With r2SCAN+rVV10, we obtain for a slab model of the tetragonal HfO₂ (101) surface (P42/nmc, free-standing, 6 cation layers) (indexed on a 3.6 × 3.6 × 5.2 Å cell, bare, doped with 1 Ce for Hf per 45 Å² cell, dopants in the second cation layer) (remark: not checked against measurements; the doped film is only metastable; the k-mesh can miss a band edge) an ionisation potential of the dopant-side surface of 7.16 eV, an ionization energy at the surface far from the dopants of 7.16 eV, an electron affinity Eea of the film face nearer the dopant atoms of 5.23 eV, an electron affinity (E_vac − EC), far face of 5.23 eV and a computed energy band gap (counting any surface states) of 1.92 eV. With HSE06 on r2SCAN geometries, we obtain for Si (Fd-3m) with Ga on 1.85% of the Si sites (9.2×10²⁰ cm⁻³) (periodic array of neutral dopants, at the undoped r2SCAN lattice, no spin-orbit coupling) (remark: not checked against measurements) a depth of the Fermi level below the VBM (pristine host, same hole density, compensating jellium) of 0.294 eV. Calculations on Cu at an interstitial site in A-type La₂O₃ with DD-RSH-CAM (remark: a lower state may be missing; less sure for a partly filled d or f shell; r2SCAN misplaces the host's 4f levels; the host's gap may be too wide; this method missed its lab check) yield a (+2/+3) triple donor level above the valence band of 0.85 eV, a (+2/+3) triple donor level below the conduction band of 5.43 eV, a (+1/+2) double donor level above the valence band of 2.58 eV, a (+1/+2) double donor level below the conduction band of 3.71 eV, a (−1/+1) transition level above the valence band of 5.02 eV and a (−1/+1) transition level below the conduction band of 1.26 eV. With scalar-relativistic CCSD(T), we obtain for the Sc + Lu system (two neutral atoms in free space) (lowest electronic state found, relative to the separate atoms) (remark: not checked against measurements) an interaction energy at a separation of 1 Å of 133.9 eV, an interaction energy at a separation of 1.1 Å of 86.23 eV, an interaction energy at a separation of 1.2 Å of 56.36 eV, an interaction energy at a separation of 1.3 Å of 37.35 eV, an interaction energy at a separation of 1.4 Å of 24.86 eV and an interaction energy at a separation of 1.5 Å of 16.59 eV. With RPBE, we obtain for near-interface regular Zn–O bond, a-HfO₂ on a-InGaZnO₄ (0.4 Å into the amorphous HfO2 from interface 1, total charge 0, reaction: among the atoms of Zn-O + HF, a step that breaks Ga-O, Ga-O, Zn-O, Zn-O, O-H, Hf-O and Hf-O and forms Zn-O, O-H and Hf-O) (remark: one path at one site in one model; a more direct path may be much lower; more than one step, with one saddle converged; not checked against measurements) a ΔETS vs. neutral site + HF(g) of 1.48 eV. Calculations on the reaction Cu* + Htfac(g) → Cu(tfac)* + 0.5 H2(g) (tfac = trifluoroacetylacetonate) at the added Cu atom (originally bonded to 3 Cu) on (111) surface of copper with one adatom (1.37 nm² cell) with r2SCAN+rVV10 (remark: not checked against measurements) yield a reaction energy of the ligand's uptake of -1.23 eV. With r²SCAN, we obtain for an In atom (bonded to 5 O; 3.17 Å from the defect) at an O vacancy holding one H (charge -1; as H on metal; the missing O was bonded to 1 In, 1 Ga and 1 Zn; nearest metals Zn at 2.0 Å, In at 2.1 Å, Ga at 2.2 Å, Ga at 2.6 Å and Ga at 2.9 Å) in amorphous InGaZnO4 (remark: such values missed their lab check, which had only other elements; a learned potential made the glass; it may ionize in a larger cell; metals trap two of the electrons, and in HSE06 such forms are almost never as stable as charge +1) a ¹¹⁵In NMR quadrupolar coupling parameter C_Q of 263 MHz and a quadrupolar asymmetry parameter ηQ of 0.24. With r²SCAN, we obtain for Na at the Hf position in ordered Hf₀.₅Zr₀.₅O₂ in P-1, no. 2 (an ordered alloy) (remark: this charge state isn't settled) a net atomic charge of Na from Bader analysis, defect charge state +1 of 0.86 e, a net atomic charge of Na from Bader analysis, defect charge state -1 of 0.87 e and a net atomic charge of Na from Bader analysis, defect charge state -3 of 0.87 e. With r²SCAN, we obtain for Mg at the Si position complexed with a Si antisite on the N site in β-Si₃N₄ (charge -2, C1 but nearly Cs symmetry) (remark: further local modes may be missing) a ⟨d(Mg–N)⟩ over 3 N neighbors of the defect Mg of 1.918 angstrom and a net spin magnetic moment of 1 μ_B. Calculations on the gas-phase dissociative electron attachment e⁻ + YH3 → YH2⁻ + H with r2SCAN-D4//ωB97X-D3(BJ) (remark: not checked against measurements) yield a 0 K thermochemical limit for the reaction of 2.06 eV. Calculations on BHF adsorbed on Mo(321) with optB88-vdW//rev-vdW-DF2 (remark: the same calculation in rev-vdW-DF2 missed its lab check) yield a formation energy taking BH₃(g), HF(g) and H₂(g) as reference states of -3.06 eV. Calculations on gaseous Rh(SiH3) (name: (silyl)rhodium) with ωB97M-V//ωB97X-D3(BJ) (remark: not checked against measurements) yield a vertical ionization energy of 8.12 eV, an adiabatic IP (cation undergoes rearrangement) of 7.19 eV, an EA_vert of 1.27 eV, an EA_adiab of 1.40 eV and a vertical electron detachment energy of the anion of 1.50 eV.